Sn<sub>5</sub>Si in R-3m was studied in r2SCAN, where its density equals 6.73 g/cm^3, its decomposition energy ΔE<sub>d</sub> (compound minus competing phases) equals 279 meV/atom, its cohesive energy (E<sub>coh</sub>) equals 3.22 eV atom⁻¹ and its density of states at the Fermi energy equals 0.43 per eV per atom.
Within r2SCAN, ordered CuIn<sub>0.5</sub>Ga<sub>0.5</sub>Se<sub>2</sub> in I-4 is found to have a density of 5.62 g/cm^3, a decomposition energy ΔE<sub>d</sub> (compound minus competing phases) of 4 meV/atom and a cohesive energy (E<sub>coh</sub>) of 3.46 eV atom⁻¹.
Sr<sub>6</sub>C in C2/m was studied in r2SCAN, where its density equals 2.62 g/cm^3, its cohesive energy (E<sub>coh</sub>) equals 2.67 eV atom⁻¹ and its density of states at the Fermi energy equals 0.49 per eV per atom.
Within r2SCAN+U, Li<sub>5</sub>Fe<sub>3</sub>(PO<sub>4</sub>)<sub>4</sub> in P2<sub>1</sub>/c is found to have a density of 3.34 g/cm^3 and a decomposition energy ΔE<sub>d</sub> (compound minus competing phases) of 22 meV/atom.
Within r2SCAN, Sc<sub>10</sub>Ti<sub>13</sub>N<sub>27</sub> in C2/m is found to have a density of 4.41 g/cm^3, a decomposition energy ΔE<sub>d</sub> (compound minus competing phases) of 92 meV/atom, a cohesive energy (E<sub>coh</sub>) of 6.42 eV atom⁻¹ and a density of states at the Fermi energy of 0.12 per eV per atom.
Mn<sub>2</sub>Zn<sub>3</sub>Sb<sub>4</sub> in Cmce was studied in r2SCAN+rVV10, where its density equals 7.08 g/cm^3, its decomposition energy ΔE<sub>d</sub> (compound minus competing phases) equals 59 meV/atom, its cohesive energy (E<sub>coh</sub>) equals 2.65 eV atom⁻¹ and its density of states at the Fermi energy equals 0.33 per eV per atom.
Within r2SCAN+D4, Nb<sub>2</sub>VS<sub>9</sub> in P2<sub>1</sub>/m is found to have a density of 3.85 g/cm^3 and a decomposition energy ΔE<sub>d</sub> (compound minus competing phases) of 24 meV/atom.
Within r2SCAN+rVV10, Mg3TiSe5 in C2/m is found to have a density of 4.40 g/cm^3, a decomposition energy ΔE<sub>d</sub> (compound minus competing phases) of 51 meV/atom and a cohesive energy (E<sub>coh</sub>) of 4.02 eV atom⁻¹.
Cu<sub>2</sub>AsF in Cmcm was studied in r2SCAN+rVV10, where its density equals 6.81 g/cm^3, its decomposition energy ΔE<sub>d</sub> (compound minus competing phases) equals 283 meV/atom, its cohesive energy (E<sub>coh</sub>) equals 3.54 eV atom⁻¹ and its density of states at the Fermi energy equals 0.37 per eV per atom.
MgB<sub>4</sub> (magnesium tetraboride) in Pnma was studied in r2SCAN, where its density equals 2.53 g/cm^3, its decomposition energy ΔE<sub>d</sub> (compound minus competing phases) equals -7 meV/atom and its cohesive energy (E<sub>coh</sub>) equals 5.47 eV atom⁻¹. In the lab, it shows a density of 2.495 g/cm³ (pycnometry).
Within r2SCAN, Pt4Ge5 in P63/mmc is found to have a density of 11.59 g/cm^3, a decomposition energy ΔE<sub>d</sub> (compound minus competing phases) of 133 meV/atom, a cohesive energy (E<sub>coh</sub>) of 4.98 eV atom⁻¹ and a density of states at the Fermi energy of 0.30 per eV per atom.
RhAs4 in P21/c was studied in r2SCAN+rVV10, where its density equals 7.09 g/cm^3, its decomposition energy ΔE<sub>d</sub> (compound minus competing phases) equals 99 meV/atom, its cohesive energy (E<sub>coh</sub>) equals 3.91 eV atom⁻¹ and its density of states at the Fermi energy equals 0.19 per eV per atom.
Within r2SCAN+rVV10, Y2ScNi2Bi5 in I-4m2 is found to have a density of 9.33 g/cm^3, a decomposition energy ΔE<sub>d</sub> (compound minus competing phases) of 51 meV/atom, a cohesive energy (E<sub>coh</sub>) of 4.17 eV atom⁻¹ and a density of states at the Fermi energy of 0.43 per eV per atom.
Within r2SCAN, PdMoO<sub>4</sub> in Pc is found to have a density of 6.59 g/cm^3 and a cohesive energy (E<sub>coh</sub>) of 4.96 eV atom⁻¹.
Within r2SCAN+U+rVV10, Tl2Mn(SO4)2·6H2O in P21/c is found to have a density of 3.80 g/cm^3 and a decomposition energy ΔE<sub>d</sub> (compound minus competing phases) of -2 meV/atom. In experiments on Tl2Mn(SO4)2·6H2O (P21/c), the density is 3.685 g/cm³ (Tutton salt (schönite type), single crystal, 293 K).
VNiSb in Pnma was studied in r2SCAN, where its density equals 8.08 g/cm^3, its decomposition energy ΔE<sub>d</sub> (compound minus competing phases) equals 68 meV/atom, its cohesive energy (E<sub>coh</sub>) equals 4.15 eV atom⁻¹ and its density of states at the Fermi energy equals 0.39 per eV per atom.
Sr4CoFeN4 in P21/m was studied in r2SCAN, where its density equals 4.69 g/cm^3, its decomposition energy ΔE<sub>d</sub> (compound minus competing phases) equals 37 meV/atom and its cohesive energy (E<sub>coh</sub>) equals 4.28 eV atom⁻¹.
Within r2SCAN+rVV10, ScWP<sub>2</sub> in P1 (non-spin-polarized) is found to have a density of 7.22 g/cm^3, a cohesive energy (E<sub>coh</sub>) of 5.92 eV atom⁻¹ and a density of states at the Fermi energy of 0.282 per eV per atom.
Mo<sub>4</sub>Te<sub>3</sub> in C2/m was studied in r2SCAN+rVV10, where its density equals 8.34 g/cm^3, its decomposition energy ΔE<sub>d</sub> (compound minus competing phases) equals 229 meV/atom, its cohesive energy (E<sub>coh</sub>) equals 4.49 eV atom⁻¹ and its density of states at the Fermi energy equals 0.25 per eV per atom.
SrZnSn<sub>5</sub> in P1 was studied in r2SCAN, where its density equals 5.51 g/cm^3, its decomposition energy ΔE<sub>d</sub> (compound minus competing phases) equals 45 meV/atom and its cohesive energy (E<sub>coh</sub>) equals 3.02 eV atom⁻¹.
Within r2SCAN+rVV10, Ta<sub>2</sub>Te<sub>5</sub> in Pnma is found to have a density of 8.56 g/cm^3, a decomposition energy ΔE<sub>d</sub> (compound minus competing phases) of 17 meV/atom, a cohesive energy (E<sub>coh</sub>) of 4.54 eV atom⁻¹ and a density of states at the Fermi energy of 0.21 per eV per atom.
LaAl2Si2 in I4/mmm was studied in r2SCAN, where its density equals 4.30 g/cm^3, its cohesive energy (E<sub>coh</sub>) equals 4.50 eV atom⁻¹ and its density of states at the Fermi energy equals 0.481 per eV per atom.
SrCeBiAuO6 in Pm was studied in r2SCAN, where its density equals 8.15 g/cm^3 and its cohesive energy (E<sub>coh</sub>) equals 4.97 eV atom⁻¹.
Within r2SCAN, Nb<sub>15</sub>Fe<sub>16</sub>Sb<sub>16</sub> in I-43m is found to have a density of 8.42 g/cm^3, a decomposition energy ΔE<sub>d</sub> (compound minus competing phases) of 47 meV/atom, a cohesive energy (E<sub>coh</sub>) of 4.71 eV atom⁻¹ and a density of states at the Fermi energy of 0.24 per eV per atom.
Zr<sub>3</sub>Ti<sub>2</sub>Fe<sub>2</sub>Pd<sub>4</sub>Sn<sub>5</sub> in P4<sub>2</sub>/nmc was studied in PBEsol, where its density equals 8.29 g/cm^3, its decomposition energy ΔE<sub>d</sub> (compound minus competing phases) equals 43 meV/atom and its density of states at the Fermi energy equals 0.21 per eV per atom.
Within r2SCAN, LaMn<sub>2</sub>Si<sub>2</sub> in I4/mmm is found to have a density of 5.48 g/cm^3, a decomposition energy ΔE<sub>d</sub> (compound minus competing phases) of -79 meV/atom, a cohesive energy (E<sub>coh</sub>) of 4.58 eV atom⁻¹ and a density of states at the Fermi energy of 0.58 per eV per atom.
Within r2SCAN+rVV10, AlSbSiO<sub>6</sub> in P321 is found to have a density of 5.56 g/cm^3, a decomposition energy ΔE<sub>d</sub> (compound minus competing phases) of 84 meV/atom and a cohesive energy (E<sub>coh</sub>) of 5.69 eV atom⁻¹.
Y<sub>2</sub>ZrGeTe<sub>6</sub> in P2 was studied in r2SCAN+rVV10, where its density equals 5.63 g/cm^3, its decomposition energy ΔE<sub>d</sub> (compound minus competing phases) equals 47 meV/atom and its cohesive energy (E<sub>coh</sub>) equals 4.51 eV atom⁻¹.
CuInZrTe4 in C2/m was studied in r2SCAN+rVV10, where its density equals 6.02 g/cm^3, its decomposition energy ΔE<sub>d</sub> (compound minus competing phases) equals 22 meV/atom and its cohesive energy (E<sub>coh</sub>) equals 3.87 eV atom⁻¹.
Within r2SCAN, TiMoPt<sub>2</sub> in Pmma is found to have a density of 14.60 g/cm^3, a decomposition energy ΔE<sub>d</sub> (compound minus competing phases) of 73 meV/atom, a cohesive energy (E<sub>coh</sub>) of 6.09 eV atom⁻¹ and a density of states at the Fermi energy of 0.62 per eV per atom.
La2Mg2Te5 in P-4m2 was studied in r2SCAN+rVV10, where its density equals 5.13 g/cm^3, its decomposition energy ΔE<sub>d</sub> (compound minus competing phases) equals 31 meV/atom and its cohesive energy (E<sub>coh</sub>) equals 4.21 eV atom⁻¹.
MoTe in Pnma was studied in r2SCAN+rVV10, where its density equals 9.43 g/cm^3, its decomposition energy ΔE<sub>d</sub> (compound minus competing phases) equals 439 meV/atom, its cohesive energy (E<sub>coh</sub>) equals 4.07 eV atom⁻¹ and its density of states at the Fermi energy equals 0.77 per eV per atom.